DFT results

According to PBE0-D3(BJ)//ωB97X-D3(BJ), the gas-phase dissociative electron attachment e⁻ + MoCpH(CO)3 → MoCp(CO)3⁻ + H (remark: not checked against measurements) has a thermochemical threshold energy at 0 K of 0.28 eV.
According to PBE0-D3(BJ)//ωB97X-D3(BJ), dissociative electron ionisation of an isolated ZrHCl2 molecule giving neutral ZrHCl, Cl⁺ and 2 outgoing electrons (remark: not checked against measurements) has a thermochemical threshold energy at 0 K of 18.24 eV.
According to ωB97M-V//ωB97X-D3(BJ), the gas-phase dissociative electron attachment e⁻ + SiMeF → SiF + CH3⁻ (remark: not checked against measurements) has a thermochemical threshold energy at 0 K of 3.23 eV.
At the r²SCAN-D4//ωB97X-D3(BJ) level, the gas-phase dissociative electron attachment e⁻ + AlMe3(PMe3) → AlMe3⁻ + PMe3 (remark: not checked against measurements) shows a thermochemical threshold energy at 0 K of 0.91 eV.
At the CCSD(T)//ωB97X-D3(BJ) level, the gas-phase dipolar dissociation e⁻ + Ge(SiH3) → Ge⁺ + SiH3⁻ + e⁻ (remark: not checked against measurements) shows a thermochemical threshold energy at 0 K of 8.72 eV.
According to B2GP-PLYP-D3(BJ)//ωB97X-D3(BJ), the gas-phase ion-pair formation e⁻ + RhCp(cod) → RhCp⁻ + cod⁺ + e⁻ (cod: 1,5-cyclooctadiene) (remark: not checked against measurements; the double hybrid and the other functionals disagree) has a thermochemical threshold energy at 0 K of 12.09 eV.
At the PBE0-D3(BJ)//ωB97X-D3(BJ) level, the gas-phase dissociative ionization e⁻ + BMe2(NSi2H6) → BMe2⁺ + NSi2H6 + 2 e⁻ (remark: not checked against measurements) shows a thermochemical threshold energy at 0 K of 11.67 eV.
At the r²SCAN-D4//ωB97X-D3(BJ) level, the gas-phase dissociative electron attachment e⁻ + isoprene → CH3C(CH2)CCH2⁻ + H (parent molecule: 2-methyl-1,3-butadiene) (remark: not checked against measurements) shows a thermochemical threshold energy at 0 K of 3.42 eV.